With r2SCAN+rVV10, we obtain for C8H8O6Zn (space group C2/c) an energy above hull (E$_{hull}$) of 126 meV per atom, a cohesive energy of the solid of 4.99 eV/atom and a D$_{calc}$ of 2.09 g cm⁻³.